Computed values

compound & functional & remark & result \\
\hline
O/Sc(0001) at +3% strain & RPA (GPAW, cutoff ev: 380, free layers: 2, layers: 4) & - & O adsorption energy at 1/4 ML coverage -6.63 eV; E$_{ads}$(O) from 1/4 to 1/2 ML -6.65 eV \\
O/Ta(110) at -2% strain & BEEF-vdW (Quantum ESPRESSO, free layers: 3, k points: 12, layers: 6) & - & O adsorption energy at 1/4 ML coverage -4.74 eV; ΔΦ at 1/4 ML -0.12 eV \\
oxygen on a monolayer of Re on Pd on Re(0001) at -1% strain & r²SCAN (our DFT code, free layers: 2, k points: 12, layers: 4) & - & O adsorption energy at 1/4 ML coverage -3.59 eV; out-of-plane O vibration frequency at 1/4 monolayer 516 cm^-1 \\
O* on the Rh(111)-supported Tc monolayer with +5.5% applied strain & the mean of r²SCAN and BEEF-vdW & - & O adsorption energy at 1/4 ML coverage -4.02 eV; E$_{ads}$(O) from 1/4 to 1/2 ML -3.63 eV; energy cost of switching the first and second atomic layers with O on the surface 0.32 eV/atom \\
oxygen on a +1% strained iridium (111) surface with a layer of ruthenium just beneath the top atomic layer & r²SCAN (VASP, free layers: 2, k points: 12, layers: 4, spin orbit: True) & - & O adsorption energy at 1/4 ML coverage -1.64 eV; out-of-plane O vibration frequency at 1/4 monolayer 511 cm^-1 \\
oxygen on Rh(111) at -3.5% strain & the mean of r²SCAN and BEEF-vdW & - & O adsorption energy at 1/4 ML coverage -1.87 eV; E$_{ads}$(O) from 1/4 to 1/2 ML -1.36 eV; E$_{ads}$(O) from 1/2 to 1 ML 0.03 eV; ΔΦ at 1/4 ML 0.73 eV; out-of-plane O vibration frequency at 1/4 monolayer 515 cm^-1; energy cost of switching the first and second atomic layers with O on the surface 0.00 eV/atom \\
oxygen on a monolayer of Rh on Os on Ru(0001) & r²SCAN (VASP, four layers) & - & O adsorption energy at 1/4 ML coverage -1.96 eV; out-of-plane O vibration frequency at 1/4 monolayer 498 cm^-1 \\
adsorbed oxygen on a single-layer Tc skin on Au(111) & BEEF-vdW (VASP) & - & O adsorption energy at 1/4 ML coverage -4.06 eV \\
oxygen on a monolayer of Ni on Co(0001) at +1.5% strain & the mean of r²SCAN and BEEF-vdW & - & O adsorption energy at 1/4 ML coverage -2.20 eV; ΔΦ at 1/4 ML 1 eV; energy cost of switching the first and second atomic layers with O on the surface -0.11 eV/atom \\
atomic oxygen on the Ni(111) surface & HSE06 (VASP) & - & O adsorption energy at 1/4 ML coverage -2.07 eV; ΔΦ at 1/4 ML 1.63 eV \\
oxygen on a +6% strained rhenium (0001) surface with a layer of iridium just beneath the top atomic layer & the mean of r²SCAN and BEEF-vdW & - & O adsorption energy at 1/4 ML coverage -3.88 eV; E$_{ads}$(O) from 1/4 to 1/2 ML -3.63 eV; E$_{ads}$(O) from 1/2 to 1 ML -3.31 eV; ΔΦ at 1/4 ML 0.02 eV; out-of-plane O vibration frequency at 1/4 monolayer 470 cm^-1; energy cost of switching the first and second atomic layers with O on the surface 0.42 eV/atom \\
oxygen on a monolayer of Pd on Cu on Pt(111) at -1% strain & the mean of r²SCAN and BEEF-vdW & - & O adsorption energy at 1/4 ML coverage -0.86 eV; E$_{ads}$(O) from 1/4 to 1/2 ML -0.39 eV; energy cost of switching the first and second atomic layers with O on the surface -0.15 eV/atom \\
oxygen on a monolayer of Zn on Re(0001) & HSE06 (VASP) & - & O adsorption energy at 1/4 ML coverage -1.89 eV; ΔΦ at 1/4 ML 0.33 eV \\
O* on the Os(0001)-supported Rh monolayer with +1.6% applied strain & BEEF-vdW (Quantum ESPRESSO, free layers: 3, k points: 12, layers: 6) & - & O adsorption energy at 1/4 ML coverage -1.80 eV; ΔΦ at 1/4 ML 0.63 eV \\
oxygen on Pd(111) at +0.6% strain & the mean of r²SCAN and BEEF-vdW & - & O adsorption energy at 1/4 ML coverage -1.43 eV; E$_{ads}$(O) from 1/4 to 1/2 ML -0.68 eV; E$_{ads}$(O) from 1/2 to 1 ML 0.56 eV; ΔΦ at 1/4 ML 0.56 eV; out-of-plane O vibration frequency at 1/4 monolayer 437 cm^-1; energy cost of switching the first and second atomic layers with O on the surface 0.00 eV/atom \\
oxygen on a +1% strained rhenium (0001) surface with a layer of osmium just beneath the top atomic layer & the mean of r²SCAN and BEEF-vdW & - & O adsorption energy at 1/4 ML coverage -3.62 eV; energy cost of switching the first and second atomic layers with O on the surface 0.34 eV/atom \\
oxygen on a +2% strained ruthenium (0001) surface with a layer of rhodium just beneath the top atomic layer & r²SCAN (VASP, free layers: 2, k points: 12, layers: 6) & - & O adsorption energy at 1/4 ML coverage -3.32 eV; out-of-plane O vibration frequency at 1/4 monolayer 463 cm^-1 \\
O-covered Co monolayer on Co/Cu(111) & HSE06 (VASP) & - & O adsorption energy at 1/4 ML coverage -2.79 eV; ΔΦ at 1/4 ML 0.98 eV \\
oxygen on Tc(0001) at -3% strain & HSE06 (our DFT code, free layers: 3, k points: 16, layers: 8) & - & O adsorption energy at 1/4 ML coverage -3.47 eV; ΔΦ at 1/4 ML 0.35 eV \\
O/Ir(111) at +3% strain & the mean of r²SCAN and BEEF-vdW & - & O adsorption energy at 1/4 ML coverage -1.86 eV; E$_{ads}$(O) from 1/4 to 1/2 ML -1.42 eV; E$_{ads}$(O) from 1/2 to 1 ML -0.79 eV; ΔΦ at 1/4 ML 0.06 eV; out-of-plane O vibration frequency at 1/4 monolayer 428 cm^-1; energy cost of switching the first and second atomic layers with O on the surface 0.00 eV/atom \\
oxygen on a monolayer of Ir on Pt on Os(0001) & the mean of r²SCAN and BEEF-vdW & - & O adsorption energy at 1/4 ML coverage -2.04 eV; E$_{ads}$(O) from 1/4 to 1/2 ML -1.50 eV; E$_{ads}$(O) from 1/2 to 1 ML -0.45 eV; ΔΦ at 1/4 ML 0.16 eV; out-of-plane O vibration frequency at 1/4 monolayer 514 cm^-1; energy cost of switching the first and second atomic layers with O on the surface -0.023 eV/atom \\
oxygen on a monolayer of Fe on Cr on Fe(110) & the mean of r²SCAN and BEEF-vdW & unreliable for Cr and the heavier lanthanides & O adsorption energy at 1/4 ML coverage -3.36 eV; out-of-plane O vibration frequency at 1/4 monolayer 483 cm^-1; energy cost of switching the first and second atomic layers with O on the surface -0.47 eV/atom \\
O/Co(0001) at +1% strain & BEEF-vdW (VASP, free layers: 2, k points: 12, layers: 6) & - & O adsorption energy at 1/4 ML coverage -2.56 eV; ΔΦ at 1/4 ML 0.78 eV \\
O* on the Ir(111)-supported Tc monolayer with +4% applied strain & HSE06 (our DFT code, free layers: 2, k points: 12, layers: 4) & - & O adsorption energy at 1/4 ML coverage -4.15 eV; E$_{ads}$(O) from 1/4 to 1/2 ML -3.69 eV; ΔΦ at 1/4 ML -0.02 eV \\